DFT results

According to r2SCAN+rVV10, single-layer Ga2Se3 with an α-In2Se3-type structure (at +1% biaxial strain, uniform polarization reversal at fixed lattice, starting with the fourfold metal below and sixfold above, s is the path length over all atoms) (remark: not checked against measurements) has a height of the middle anion above the metals' mean at s = 1.99 Å of 0.06 Å and a height of the middle anion above the metals' mean at s = 2.33 Å of 0.00 Å.